Simulation summary

rev-vdW-DF2 predicts that an adlayer of NH on Al-terminated D023-ZrAl3(110) (1.47 nm² cell) (remark: the surface itself rearranges) has a work function (12.2 per nm²) of 3.30 eV, a mean Bader charge per adsorbate (12.2 per nm²) of -1.58 e, a work function (14.3 per nm²) of 3.50 eV and a mean Bader charge per adsorbate (14.3 per nm²) of -1.57 e. r2SCAN-D4//rev-vdW-DF2 predicts that solid Ga(C8H13O3)3 (C8H13O3 has SMILES CC([O-])=CC(=O)OC(C)(C)C) (molecular crystal, space group P21/c, 4 formula units per primitive cell, hypothetical packing copied from the Al analogue) (remark: the same calculation in rev-vdW-DF2 missed its lab check on differences between like compounds) has a static sublimation energy (no vibrations) of 144.6 kJ/mol, a sublimation enthalpy at 298 K (estimated as the static energy minus 2RT) of 139.7 kJ/mol and a D4 dispersion part of the static sublimation energy of 105.1 kJ/mol. rev-vdW-DF2 predicts that the reaction Ru(CH2CHCHCH2)(PhEt)* → Ru(CH2CHCCH2)(PhEt)* + H* on Ru(10-15) precovered with 5.9 CO per nm² (1.69 nm² cell, PhEt: ethylbenzene) (remark: this method missed its lab check on clean surfaces' barriers; any barrier to entering the layer is left out) has an energy of the transition state relative to the gas-phase reactant of -3.32 eV. r2SCAN ΔSCF gives the (Zr_Ga + O_i) complex in beta-gallium oxide (charge -1, on the Ga site with 6 O at 1.94 to 2.07 Å, atom: O with 2 Ga at 1.91 to 1.92 Å, 1 Zr at 2.04 Å and 4 O at 2.29 to 2.46 Å, part of the defect) (remark: such values missed their lab check) a core-level O 1s binding-energy shift (relative to the mean over O's sites in the perfect crystal) of -2.22 eV, an initial-state part of the O 1s shift (relative to the mean over O's sites in the perfect crystal) of -2.07 eV and a final-state (screening) part of the O 1s shift (relative to the mean over O's sites in the perfect crystal) of -0.15 eV. ωB97X-D3(BJ) predicts that the product complex of the gas-phase ligand exchange Mo((CH3)3CN)2Cl2 + Al(CH3)3 → Mo((CH3)3CN)2(CH3)Cl + Al(CH3)2Cl (singlet) has an entropy at 298 K and 1 bar relative to the separated reactants of -214.6 J/(mol K), a N-Al distance (additional bond between the two reactants) of 1.97 Å, a N-Al Mayer bond order (additional bond between the two reactants) of 0.57 and a total Hirshfeld charge on the first reactant's atoms of 0.15 e. HSE06 on r2SCAN geometries gives an O atom (bonded to 2 Ga and 1 Zn at 1.83 to 2.18 Å) in a-Ga-Zn-O (cation ratio Ga:Zn = 1:1) (defect-free, quenched sample 4) (remark: such values missed their lab check; a learned potential made the glass) a quadrupole coupling C_Q of ¹⁷O of -6.01 MHz. r2SCAN+rVV10 on rev-vdW-DF2 geometries predicts that an ordered monolayer of the sulfonic acid C10H5F17O3S (R-SO3H → RSO3* + ½ H2, R = 1H,1H,2H,2H-perfluorodecyl) on bare Co(0001) (3.17 molecules per nm², 1 per cell) (remark: this kind of calculation missed its lab check; such changes were mostly too negative) has a change in work function on coating of -0.59 eV. PBEsol on rescaled r2SCAN geometries gives a single O atom inserted into amorphous Ta39Al14N47 (in one cell, at the most stable site, with nearby atoms Al 1.74, Ta 2.12, Ta 2.16 Å away, without zero-point energy) (remark: not checked against measurements; a most stable site has a host atom moved to another place, and a lower one may have been missed; a learned potential made the glass) a solution energy at the most stable site (per atom, from triplet O2 gas) of -4.38 eV. LC-ωPBE-D3(BJ)/SMD//B3LYP-D4 predicts that the aqueous cleavage of the Ga-O bond of Ga(OH)F(H2O)-OGa(OH)2(H2O) (a cluster model of Ga2O3) by HCl (3 further explicit waters, etchant at 1 mol/L, its parts already together, a path on which the metal first binds the new group) (remark: this method missed its lab check; includes the metal's uptake of water; the metal may hold too few waters; forms with a further bridge, which can be much lower, were left out) has a Gibbs energy of the reactant complex relative to the separated reactants (25 °C) of -50.4 kJ/mol and a Gibbs energy of the first transition state relative to the separated reactants (Ga-Cl forms, 25 °C) of -12.9 kJ/mol. r2SCAN+rVV10 with HSE06 band edges predicts that a Ti_i center in AlGaSb2 [P-4m2] (an ordered alloy) (remark: a lower state may be missing; a charge may not be stable; a further charge may be stable) has a highest stable charge of 2 e. r2SCAN predicts that Zn migration by the vacancy mechanism in Mo3Si [Pm-3n] (on Mo's site, paired with a vacancy of Mo) has a Bader charge of Zn (at the transition state) of -0.11 e, a magnetic moment of Zn (at the transition state) of 0 μB, a relaxation volume (at the transition state) of -4.0 Å³, a shortest Zn-Mo distance (at the transition state) of 2.48 Å and a shortest Zn-Si distance (at the transition state) of 2.49 Å. PBEsol predicts that nickel germanide [Pnma] (MnP-type structure, axes b < a < c, in shear on (101) along [010], other stresses relaxed) has a true shear stress (at 1.4% shear strain) of 1.41 GPa, a true shear stress (at 3.5% shear strain) of 3.46 GPa, a true shear stress (at 7% shear strain) of 6.49 GPa, a true shear stress (at 8.8% shear strain) of 7.56 GPa, a true shear stress (at 9.6% shear strain) of 7.80 GPa and a true shear stress (at 10.5% shear strain) of 7.85 GPa. r2SCAN gives Fe on Ga's site with added H near the interface of Al2O3 on GaN(0001) (3.4 Å into the GaN from interface 1, the Ga face, (0001), of GaN against Al2O3) (remark: one site in one model; shallow levels aren't counted; the passivant doesn't stay bonded at the defect; its depth differs with its charge) a stable charge with the Fermi level at the VBM of GaN of 1 e and a stable charge with the Fermi level at the CBM of GaN of 0.00 e. r2SCAN predicts that a Ga atom (bonded to 4 O; 3.19 Å from the defect) at an O vacancy holding two H (charge 0; as two H on metals; the missing O was bonded to 1 In and 2 Ga; nearest metals Ga at 2.0 Å, Ga at 2.2 Å, In at 2.3 Å, Ga at 2.8 Å and Ga at 3.5 Å) in a-In-Ga-O (cation ratio In:Ga = 1:2) (remark: such values missed their lab check; a learned potential made the glass; the sign means little, as η is near 1) has a quadrupole coupling C_Q of ⁷¹Ga of 21.1 MHz and a field-gradient asymmetry η of 0.91. harmonic transition-state theory on optB88-vdW//rev-vdW-DF2 predicts that the elementary step RhCl(PF3)2* → RhCl(PF3)* + PF3* over Rh(111) in the presence of 7.6 preadsorbed CO species per nm² (1.57 nm² cell) (remark: the same calculation in rev-vdW-DF2 missed its lab check on clean surfaces' barriers; the barrier may be too high, as the path starts above the reactants' lowest state; an earlier saddle may be higher; may be too fast, as any rise to the separated fragments isn't counted) has a log10 of the forward rate constant in s⁻¹ (200 °C) of 7.1, a log10 of the forward rate constant in s⁻¹ (300 °C) of 8.0, a log10 of the forward rate constant in s⁻¹ (400 °C) of 8.7 and a log10 of the reaction probability per collision from the gas (300 °C, if the layer doesn't block it) of 0.0. PBE0-D3(BJ)//ωB97X-D3(BJ) gives the reaction of ReCl5 with SiH4 to form Re(SiH3)Cl4 and HCl in the gas phase (remark: not checked against measurements; strong spin-orbit coupling is left out) a reaction enthalpy at 298 K of 22.3 kJ/mol.